Computed values

With optB86b-vdW, we obtain for tetragonal Zr₅Ru (space group P4/mmm, #123) a density of states within about 0.4 eV of the Fermi level of 1.156 states/eV per atom.

Calculations on an isolated sheet of Ag₂MoBr₆ with DFT (r2SCAN) yield a work function of 6.36 eV.

Calculations on beryllium on the silicon site in Mn5Si3-type Y₅Si₃ (1 in 18) with OFR2 yield a density of states within about 0.4 eV of the Fermi level of 0.655 states/eV per atom.

With hybrid DFT (HSE06), we obtain for Zn5CdSnO8 (space group Immm) a formation energy of -1.37 eV/atom.